First-principles data

| compound | symmetry | system | method | remark | result | experiment |
|---|---|---|---|---|---|---|
| Sr2In2Al | C2/m, no. 12 | neutral Sr self-interstitial, 30-atom supercell | SOGGA11 | - | density of states within about 0.4 eV of the Fermi level 0.389 states/eV per atom | - |
| trirutile-type nickel tantalate | - | (001) facet, 13.5 Å thick | HSE06 | - | net moment 0.22 μB per atom | - |
| Mg4SnGeO8 | F-43m, no. 216 | - | MACE-MPA-0 (machine-learned potential) | - | volume 11.1 Å³ per atom | - |
| Au2Al | Cmc21 | (110) surface, 9.6 Å film | GAM | doubtful: it includes the strain energy of another functional's geometry | surface energy 1.01 J/m² | - |
| AlB2P2As | Cmc21, no. 36 | neutral P-site vacancy (next to 2 B), 72-atom cell, chemical potentials of the pure elements | HSE06 | doubtful: it includes the strain energy of another functional's geometry | defect formation energy 2.99 eV | - |
| Cs2SiH6 | P-3m1, no. 164 | - | HSE06 | - | volume 16.6 Å³ per atom | - |
| Sc5GaN6 | C2/m, no. 12 | (010) facet, 14.1 Å thick | LDA | doubtful: it includes the strain energy of another functional's geometry | surface energy 2.93 J/m² | - |
| BaAsF | Cmcm, no. 63 | (001) facet, 6.5 Å thick | HSE06 | doubtful: this k-mesh is coarse for a metal | electron affinity 2.92 eV | - |
| MgMoRh2 | P4/mmm | In substituting for Mg, 1 in 8 | GAM | - | density of states within about 0.4 eV of the Fermi level 0.702 states/eV per atom | - |
| orthorhombic ZnSiN2 | Pna21 | Sn substituting for Si, 1 in 8 | HSE06 | - | computed widest gap near the Fermi level 4.280 eV; computed gap between filled and empty levels 4.280 eV | - |
| D022 NbAl3 | I4/mmm | - | r2SCAN | - | lattice constant a 3.830 Å; lattice constant c 8.569 Å; density 4.593 g/cm³; mean distance to the nearest neighbour 2.708 Å; shortest distance between two atoms 2.708 Å | a = 3.832, c = 8.597 Å (D0_22, polycrystal, about 0.9 at.% Ni dissolved, X-ray diffraction); NbAl3 (DO22, I4/mmm): density 4.5 g/cm³ (approximate) |
| FeNb2S6 | - | sheet | HSEsol | - | largest spin moment on one atom 2.995 μB | - |
| HfTi4S10 | P-3m1 | - | HISS | - | computed widest gap near the Fermi level 1.173 eV; computed gap between filled and empty levels 1.173 eV | - |
| TaV2W3 | P4/mmm, no. 123 | neutral vanadium-site vacancy, 24-atom supercell | r2SCAN+SOC | - | density of states within about 0.4 eV of the Fermi level 0.855 states/eV per atom | - |
| K2Fe2AlGaH12 | C2 | - | mBJ | - | mean electron mass 1.75 electron masses | - |
| Ta2Nb3C2N3 | P3m1, no. 156 | neutral Nb-site vacancy (site 2 of 3), 40-atom cell, chemical potentials of the pure elements | r2SCAN-L | doubtful: it includes the strain energy of another functional's geometry | defect formation energy 3.77 eV | - |